DFT results

r2SCAN meta-GGA predicts that Co1 Ir3 Ti4 in I4/mmm, No. 139 has a closest Ti–Ir contact distance of 2.61 Å and a closest Ti–Co contact distance of 2.65 Å.
r2SCAN+rVV10 gives C12H20O4 in P2_1, No. 4 a density of states effective mass for electrons of 2.9 m₀, a 300 K effective density of conduction-band states N_C of 1.2e+20 cm⁻³, a CB1–CB2 separation of 0.17 eV, an effective mass of holes of 2.3 m₀, a density of states effective mass of holes of 2.7 m₀ and a valence-band effective DOS at 300 K of 1.1e+20 cm⁻³.
r2SCAN + SOC predicts that PbB5O7F3 in Cmc21 has a r2SCAN E_g w/ SOC of 5.29 eV.
HSE06 hybrid DFT gives pseudowollastonite-type BaGeO3 a calculated minimum direct band gap of 5.47 eV and a bandgap calculated with spin–orbit coupling (SOC) of 5.41 eV.
r2SCAN meta-GGA predicts that In2 Ir1 Mg1 in Cmcm, No. 63 has an electric field gradient V_zz at Mg of -2.61 ×10²¹ V/m², an asymmetry parameter of the electric field gradient at Mg of 0.98, a Mg NQCC (absolute value) of 12.6 MHz, a Mg NQR frequency ν_NQR (highest line) of 3.33 MHz, an electric field gradient V_zz at In of 9.54 ×10²¹ V/m² and an asymmetry parameter of the electric field gradient at In of 0.83.
r2SCAN meta-GGA gives Ba5 In6 in P-6m2, No. 187 a modulus of elasticity in shear of 14.0 GPa, an E-modulus of 35.7 GPa, a Poisson's ratio ν of 0.28, a ρ_calc of 5.60 g/cm³, an incompressibility K of 26.9 GPa and a universal elastic anisotropy (A_U) of 0.38.
r2SCAN meta-GGA gives FeNi2Rh5 in I4/mmm a local magnetic moment on Fe of 3.35 Bohr magnetons and a local magnetic moment on Ni of 0.87 Bohr magnetons.
r2SCAN+U gives Ba1 Np1 O5 Rb2 in Immm, No. 71 a magnetization M of 0.0 μB/atom.
r2SCAN+rVV10 gives Br6 La1 Pb1 Rb1 in P-31c, No. 163 a Br NQCC (absolute value) of 65.2 MHz and a Br NQR frequency ν_NQR (highest line) of 36.6 MHz.
r2SCAN+rVV10 predicts that C5H3Ag2N3O5 in P2_1/c, No. 14 has a closest C–H contact distance of 1.08 Å, a closest O–N contact distance of 1.24 Å, a closest C–O contact distance of 1.25 Å, a closest C–N contact distance of 1.33 Å and a closest Ag–N contact distance of 2.26 Å.
r2SCAN meta-GGA predicts that B4 Mn1 Ti1 in P6/mmm, No. 191 has a magnetization M of 0.0 μB/atom.
r2SCAN+rVV10 predicts that C18H34N4O6 in P-1, No. 2 has a ΔE(VB1–VB2) of 0.00 eV.